1. TaPd2 (space group #71): r2SCAN+D3(BJ)-ATM density of states within about 0.4 eV of the Fermi level 0.554 states/eV per atom
2. Sc4Zn3Si (space group R-3m), neutral Sc-on-Zn antisite (next to 8 Sc, 3 Si and 3 Zn), 32-atom cell: HSE06 density of states within about 0.4 eV of the Fermi level 0.604 states/eV per atom
3. A15 Nb3Ge (space group #223), Zn atom occupying a Ge lattice site (ZnGe), site fraction 1/8: vdW-DF3-opt1 density of states within about 0.4 eV of the Fermi level 1.129 states/eV per atom
4. V6PtNi (space group #200): LDA density of states within about 0.4 eV of the Fermi level 1.301 states/eV per atom
5. CaPd6As4 (space group #187), P atom occupying an As lattice site (PAs) (9-fold site), site fraction 1/12: PBEsol density of states within about 0.4 eV of the Fermi level 0.529 states/eV per atom
6. Mg2Sc4SnSi3 (space group #38): SCAN+rVV10 density of states within about 0.4 eV of the Fermi level 0.377 states/eV per atom
7. BaLa2Mn2O7 (space group #139), neutral vacant Mn site (VMn), 24-atom supercell: PBEsol density of states within about 0.4 eV of the Fermi level 0.224 states/eV per atom, spin polarisation near the Fermi level 90.92 %, net spin moment of the cell 8.997 μB, largest spin moment on one atom 2.565 μB
8. Ti4GaN2 (space group #63): r2SCAN+SOC density of states within about 0.4 eV of the Fermi level 0.446 states/eV per atom